* CsCdTe2 (P2_1/c, no. 14), (011) surface: r2SCAN+rVV10 WF 3.5 eV
* lutetium pyrosilicate (P4_12_12, no. 92): MPB, on r2SCAN with the gap of HSE06 minimum wavelength for anomalous GVD in a waveguide 529 nm
* stannite-type CuZn2GaSe4: r2SCAN+rVV10 V/N 22 A^3/atom
* Ag2Nb3S5F (P6_3cm, no. 185): r2SCAN+rVV10 formation energy per atom -1.2 eV/atom
* β-yttrium sulfide fluoride, (10-10) surface: r²SCAN surface formation energy 0.7 J m⁻²
* LiMg2SbP (P3m1): rev-vdW-DF2 ρ_calc 3.05 g/cm3, signed distance to the hull of all other phases (positive above) 197 meV per atom, Fermi-level density of states 0.44 per eV per atom
* CsKAs (P6_3/mmc, no. 194): r2SCAN+rVV10 shear modulus μ 8 GPa, elastic modulus 22 GPa
* FeZn3 (P6_3/mmc, no. 194): r²SCAN formation energy per atom 0.0 eV/atom
* SnSe (P-3m1): HSE06 magnetic moment per atom 0.0 μ_B/atom
* Ti2PoO6 (Pnma, no. 62): HSE06 magnetic moment per atom 0.0 μ_B/atom
* AlTi2AsO8 (I-42d, no. 122): HSE06 magnetic moment per atom 0.0 μ_B/atom
* Ag2HgGeS4 (I-4, no. 82): r²SCAN shear modulus μ 14 GPa, elastic modulus 40 GPa
* InGa2AlS4 (P3m1): r²SCAN shear modulus μ 16 GPa, elastic modulus 40 GPa
* Cs2CaH4 (I4/mmm, no. 139), wavelength: 248, thickness: 2000, diameter: 50, bias: 3, gap: HSE06, bands: semilocal: HSE06, with r2SCAN's spin-orbit correction theoretical photodiode Eg 4.08 eV
* Cs2MgTiTe4 (C2/c): r2SCAN+rVV10 formation energy per atom -1.1 eV/atom
* copper antimony ditelluride (Pnma, no. 62): r2SCAN+rVV10 formation energy per atom -0.1 eV/atom
* Nb2B (P42/mnm), (210) surface: r²SCAN WF 4.2 eV
* cadmium diarsenide (I4_122, no. 98): r2SCAN+rVV10 incompressibility 48 GPa
* K2NaTlZn6O8 (P1, no. 1): Boltzmann equation in r2SCAN off-diagonal share of κ_lat at 300 K with the r2SCAN meta-GGA 52 %, κL anisotropy (max/min) at 300 K from the r²SCAN phonon BTE 1.72, κ_lat along the lowest-conductivity axis (T = 300 K, BTE, r²SCAN) 0.69 W m⁻¹ K⁻¹, mean relative phonon linewidth at 300 K (r2SCAN) 5.8 %, Tr(κL)/3 at 300 K from DFT (r2SCAN) and the Boltzmann transport equation 0.90 W m⁻¹ K⁻¹
* Be3CoS4 (I-42m), temperature: 300: Boltzmann equation in r2SCAN average relative linewidth ⟨Γ/ω⟩ at 300 K from the r2SCAN phonon Boltzmann equation 0.38 %
* CaHf2O5 (P2_1/c, no. 14): r2SCAN with independent particles and HSE06's gap, at 589 nm birefringence Δn at 589 nm for a photon energy below the direct gap 0.024, refractive index at 589 nm (for photon energies below the direct gap) 2.10
* CaAg7Al5 (Imm2): r2SCAN, for the best-conducting or the mean polarisation lowest plasmon resonance energy (max-conductivity or avg. polarization) 8.77 eV
* In3Rh4Sb3Te6 (R3): r2SCAN+rVV10 magnetic moment per atom 0.0 μ_B/atom
* Sr2RuC18H18Cl6 (P-3, no. 147): HSE06 theoretical minimum vertical gap between the valence and conduction bands 2.61 eV, theoretical band gap with SOC 2.53 eV